[SevenNet-l3i5 (machine-learned potential)] monoclinic ZrSnS2Se2 in Pm, neutral Li interstitial defect (Li_i), 24-atom supercell, referenced to the pure elements (remark: doubtful: it includes the strain energy of another functional's geometry): formation energy E_f = -2.09 eV
[DFT-PBE] orthorhombic TiSi2O6 in C222, neutral F interstitial defect (F_i), 36-atom supercell, referenced to the pure elements: formation energy E_f = -0.05 eV
[PET-OMat-S (machine-learned potential)] monoclinic ordered Ga0.5Al0.5As0.5Sb0.5 in Pm, neutral antisite Al on the As sublattice (Al_As) (site 1 of 4), 32-atom supercell, referenced to the pure elements: formation energy E_f = 2.38 eV
[PET-MAD-S 1.6 (machine-learned potential)] SnPbSSe, neutral antisite S on the Se sublattice (S_Se) in a sheet, 36-atom supercell, referenced to the pure elements: formation energy E_f = -0.14 eV
[DFT-PBEsol] TaHf5CN5 in P3m1, neutral N vacancy (site 3 of 5), 36-atom cell, from the pure elements: formation energy E_f = 3.21 eV
[MACE-MPA-0 (machine-learned potential)] trigonal In3NPAs in P3m1, neutral missing N atom (V_N), 24-atom supercell, referenced to the pure elements: formation energy E_f = -0.08 eV
[DFT-PBEsol] Sc4InN5 in R-3m, neutral N vacancy (site 3 of 3), 30-atom cell, from the pure elements: formation energy E_f = 3.76 eV
[AM05] orthorhombic ordered Sn0.5Ge0.5O2 in Cmmm, neutral native O interstitial (O_i), 24-atom supercell, referenced to the pure elements (remark: doubtful: it includes the strain energy of another functional's geometry): formation energy E_f = 1.58 eV
[SevenNet-0 (machine-learned potential)] Al6PAs3Sb2 in Pmm2, neutral As vacancy (site 2 of 3), 24-atom cell, from the pure elements: formation energy E_f = 3.02 eV
[DFT-r2SCAN] trigonal HfZr2CN2 in P3m1, neutral missing C atom (V_C), 24-atom supercell, referenced to the pure elements: formation energy E_f = 2.23 eV
[DFT-r2SCAN] triclinic silica in P1, neutral missing O atom (V_O) (site 8 of 8), 24-atom cell, O-rich growth conditions: formation energy E_f = 5.96 eV
[DFT-r2SCAN] rhombohedral Hg2AsI in R3m, neutral missing I atom (V_I), 28-atom supercell, referenced to the pure elements: formation energy E_f = 2.48 eV
[MS2] CoRuAl2 in Fm-3m, neutral Al-on-Co antisite, 32-atom cell, from the pure elements (remark: doubtful: it includes the strain energy of another functional's geometry): formation energy E_f = 0.95 eV
[DFT-PBE] rhombohedral KPd2O3 in R-3m, neutral missing O atom (V_O), 24-atom supercell, referenced to the pure elements (remark: doubtful: it includes the strain energy of another functional's geometry): formation energy E_f = 1.98 eV
[DFT-r2SCAN] hexagonal MoNbTe4 in P-6m2, neutral missing Nb atom (V_Nb), 24-atom supercell, referenced to the pure elements (remark: doubtful: it includes the strain energy of another functional's geometry): formation energy E_f = 2.69 eV
[DFT-r2SCAN] monoclinic ordered Hf0.25Zr0.25Ti0.5O2 in P2, neutral H interstitial defect (H_i), 36-atom supercell, referenced to the pure elements (remark: doubtful: it includes the strain energy of another functional's geometry): formation energy E_f = 0.90 eV